Calculated properties

monoclinic CdPbC4N4S4 [C2] by DD-r²SCANH → computed smallest direct gap 5.141 eV
rhombohedral YCd2SbO6 [R3] by GW (G₀W₀@HSE06) → computed smallest direct gap 4.113 eV
monoclinic strontium triarsenide [C2/m] by hybrid DFT (HSE06) → computed smallest direct gap 1.147 eV
GeSi5 [Imm2], -2.25% uniaxial strain along [010] by DFT (r2SCAN) → computed smallest direct gap 1.200 eV